monoclinic HfO2, titanium–yttrium defect pair (Ti_Hf–Y_Hf), ground-state configuration in each charge state; HSE06 hybrid DFT (remark: the pair may not be bound; the supercell may bias an open shell's anisotropy; not checked against measurements); slope of the formation energy with tensile biaxial strain in the (001) plane (charge -2, Fermi level at the valence band top) -147 meV/%; slope of the formation energy with tensile strain under uniaxial stress along [100] (charge -2, Fermi level at the valence band top) -106 meV/%